Calculated properties

crystal	system	theory	remark	Si 2p3/2 core ionization energy (relative to the vacuum level of the surface with no adsorbate, calibrated using one experimental peak) [eV]	Si 2p3/2 binding energy shift relative to the substrate peak [eV]	initial-state component of the Si 2p3/2 binding energy shift with respect to the substrate line [eV]	final-state contribution to the Si 2p3/2 core-level shift relative to the substrate peak [eV]
Cl/Si(111) (1 ML, one Cl on each top Si)	surface Si atom (bonded to 3 Si, and to C of the adsorbate; 2.0 Å below the adsorbate-free surface's top heavy atom) beside reacted InMe3 (split into C2H6ClIn (with Cl from the slab, with no bond to the surface) and CH3 (on Si)), at a coverage of 0.87/nm²	r2SCAN ΔSCF on r2SCAN+rVV10 geometries	its lab check passed, but had no case like this; other products may be lower	105.09	0.03	-0.23	0.26